Simulation summary

Crystal	Symmetry	Case	Theory	Shear modulus [GPa]	Young's modulus [GPa]	experiment
PtVO$_4$	Cmmm	-	r2SCAN+U	113	297	-
spinel MgRh2O4	Fd-3m	-	DFT-r2SCAN	58	157	-
calcium polonide (CaPo)	Fm$\bar{3}$m	-	r2SCAN+rVV10	24	59	-
Ti$_2$Cu$_3$	I4/mmm	-	DFT-r2SCAN	54	145	-
LiGdCl$_4$	I4$_1$/a	-	r2SCAN+rVV10	12	32	-
Zr$_3$TiO	Pm$\bar{3}$m	-	DFT-r2SCAN	75	190	-
Ti4H5	P-42m	-	DFT-r2SCAN	44	118	-
calcium hexafluoroplumbate (CaPbF$_6$)	Fm$\bar{3}$m	-	DFT-r2SCAN	22	59	-
YPtAs	P6$_3$/mmc	-	DFT-r2SCAN	49	129	-
Sr$_2$BN$_2$F	Pnma	-	DFT-r2SCAN	22	61	-
Ti4Co4Si7	I4/mmm	-	DFT-r2SCAN	133	325	-
Mn$_2$ZnN	Cmcm	-	DFT-r2SCAN	87	203	-
Sr$_3$PN	Pm$\bar{3}$m	-	r2SCAN+rVV10	44	105	-
Mg$_2$Ga$_2$Te$_5$	P$\bar{3}$m1	-	r2SCAN+rVV10	18	46	-
Li3CuB3O7	P-1, no. 2	-	DFT-r2SCAN	33	84	-
Ba$_4$SrO$_5$	I4/m	-	DFT-r2SCAN	40	102	-
MgZnNiMnTi$_4$O$_{12}$	P1	-	r2SCAN+U	80	209	-
Rb2PtTe2	Immm	-	r2SCAN+rVV10	10	27	-
Ga$_3$AlO$_6$	R$\bar{3}$	-	DFT-r2SCAN	115	296	-
MgNbH$_4$	P4/mmm	-	DFT-r2SCAN	54	138	-
BaZn$_2$O$_3$	Cmc2$_1$	-	DFT-r2SCAN	30	83	-
Co3Ni2	R-3m	-	DFT-r2SCAN	105	270	-
cubic potassium antimonide	-	-	DFT-r2SCAN	8	21	-
NdZnAsO	P4/nmm	-	DFT-r2SCAN	41	104	-
LaNiO2(O2)	P21/c	-	DFT-r2SCAN	37	100	-
AlTi4N3	P63/mmc	-	DFT-r2SCAN	164	391	shear modulus = 127 GPa (polycrystal, under 1 vol% TiN), Young's modulus = 310 GPa (polycrystal, less than 1 vol% TiN)
V2GaN	P63/mmc	no spin	DFT-r2SCAN	107	269	-
NaP$_4$N$_7$	C2/c	-	DFT-r2SCAN	84	203	-
high-temperature hexagonal barium aluminate	-	-	DFT-r2SCAN	40	105	-
Ti$_2$N$_2$F	I4/mmm	-	DFT-r2SCAN	122	309	-
Cu$_4$MnS$_4$	I$\bar{4}$2m	-	DFT-r2SCAN	33	88	-
Mn$_5$SiB$_2$	I4/mcm	-	DFT-r2SCAN	135	318	-